Calculated properties

Q: What does PET-OMAD-S (machine-learned potential) give for PtLa4Se3 (Cmmm, No. 65) (+0.5% [010] uniaxial strain)?
A: The average volume per atom is 27.5 A^3/atom.

Task: estimate the MACE-MPA-0 (machine-learned potential) result for Rh6Ta7 (R-3m, No. 166).
Answer: formation energy -0.38 eV atom⁻¹